DFT results

formula, system, functional, "mag. moment on the SiHF (atomic spheres, 10.3 fs) [μB]", "mag. moment on the SiHF (atomic spheres, 20.8 fs) [μB]", "mag. moment on the SiHF (atomic spheres, 34.3 fs) [μB]", "mag. moment on the SiHF (atomic spheres, 52.3 fs) [μB]", "mag. moment on the SiHF (atomic spheres, 79.3 fs) [μB]", "mag. moment on the SiHF (atomic spheres, 115.3 fs) [μB]"
"Si0.5Ge0.5(100)-(2×1), with one H on each dimer atom, then modified (added HF: 0.8 per nm²)", "recoil ejection of SiHF from the surface, kick along the outward normal to the group SiHF as a whole, which has 2 Si-Si bonds to the surface and whose Si lies 1.47 Å below the highest atom, 1.22 nm² cell at 0 K, one trajectory after a recoil of 7.019 eV", r2SCAN molecular dynamics, 0.00, 0.00, 0.00, 0.00, 0.06, 0.00